Calculated properties

## GaCsI<sub>4</sub> (I222)
r2SCAN+rVV10 results
energy of formation: -1.0 eV per atom

## 1T-TaTe<sub>2</sub> (P-3m1)
r2SCAN+rVV10 results
energy of formation: -0.4 eV per atom